formula; symmetry; system; method; remark; result
NdPt; Cmcm, no. 63; -; PBE; -; "density 11.51 g/cm³; energy above competing phases 7 meV/atom; states at Fermi level 0.65 per eV per atom"
Cr2V3O6; C2/m, no. 12; -; r2SCAN+U; -; "density 5.26 g/cm³; energy above competing phases 127 meV/atom; states at Fermi level 0.48 per eV per atom"
Li2NiO2; P-3m1, no. 164; -; r2SCAN+rVV10; -; computed band gap 2.96 eV
magnesite (MgCO3); -; -; diffusion Monte Carlo on cohesion (with LDA's fixed nodes, against r2SCAN+rVV10); -; correction by diffusion Monte Carlo to the cohesive energy -0.19 eV per atom
BaCaZn2; Pmc21; -; r²SCAN; -; volume 32.2 Å³ per atom
ZrIn; P4/mmm, no. 123; -; r²SCAN; -; volume 21.9 Å³ per atom
Ca2Cl3F; P42/mcm, no. 132; -; r2SCAN+rVV10; -; volume 21.8 Å³ per atom
Co6PdPt; P63/mmc, no. 194; -; r²SCAN; -; magnetic moment 1.51 μB per atom
Cs2MnGeF6; Amm2, no. 38; -; r2SCAN+rVV10; -; formation energy -2.81 eV per atom
Y2WMoN6; Pc, no. 7; -; r²SCAN; -; formation energy -1.13 eV per atom
KLaRe2O6; Pmma, no. 51; -; r²SCAN; -; formation energy -2.21 eV per atom
NaPt; P63/mmc, no. 194; -; r2SCAN+rVV10; -; volume 19.2 Å³ per atom
Cs2InNbSe4; I-42m, no. 121; -; r2SCAN+rVV10; -; formation energy -1.10 eV per atom
Na3Mn2AuO6; P-1; -; r2SCAN+U+rVV10; -; formation energy -1.66 eV per atom
Sr2CaWO6; I4/m; -; r2SCAN+rVV10; -; "density 6.01 g/cm³; energy above competing phases 16 meV/atom; cohesive energy 6.26 eV/atom"
Ca3BN3; P4/mmm; -; r2SCAN, under hydrostatic pressure; -; bulk modulus under hydrostatic pressure 88 GPa
GdYZr3N5; Cm, no. 8; -; r²SCAN; the magnetic order is undecided; magnetic moment 0.69 μB per atom
MnB2O4; C2/c, no. 15; start: HSE06; DFT (HSE06); -; band gap of the HSE06 run from which G0W0 starts 5.86 eV
Zr2TiMo3; R-3m, no. 166; -; PBE; -; magnetic moment 0.00 μB per atom
EuHgGeSe4; Ama2; -; r2SCAN+rVV10; -; volume 26.9 Å³ per atom
K2MgGe4; F-43m, no. 216; -; r²SCAN; -; volume 30.4 Å³ per atom
Tl2TeBr6; P4/mnc; -; r2SCAN+rVV10; -; magnetic moment 0.00 μB per atom
Gd6MnSn2; P-62m, no. 189; -; PBE; -; "largest atomic moment 7.32 μB; magnetisation 1.99 T; size of the spin polarisation at Fermi level 16 %"
Ni2N; P4/mmm, no. 123; -; r²SCAN; -; formation energy 0.09 eV per atom
TaRe; Fd-3m, no. 227; -; r²SCAN; -; bulk modulus 296 GPa
UCo; I213, no. 199; -; r²SCAN; -; formation energy -0.13 eV per atom
Ca2Ni5O8; Immm, no. 71; -; PBE+U; -; "largest atomic moment 1.69 μB; magnetisation 0.14 T; size of the spin polarisation at Fermi level 98 %; lead of parallel spins over the best other order -49 meV per magnetic atom"
Ba2PtOsN2; P-3m1, no. 164; -; r2SCAN+rVV10; -; "shear modulus 27 GPa; Young's modulus 72 GPa"
Sb6O13; Imm2, no. 44; -; r2SCANh; -; volume 14.3 Å³ per atom
WTc2O6; P42/mnm; -; r²SCAN; -; "largest atomic moment 1.05 μB; magnetisation 0.00 T; size of the spin polarisation at Fermi level 0.0 %; lead of parallel spins over the best other order -157.2 meV per magnetic atom"
oP10-CrB4; -; -; r²SCAN; -; "shear modulus 280.6 GPa; Young's modulus 632 GPa"
MgGe(BO3)2; P-31c, no. 163; -; r²SCAN; -; "density 4.06 g/cm³; energy above competing phases 19 meV/atom; cohesive energy 5.96 eV/atom"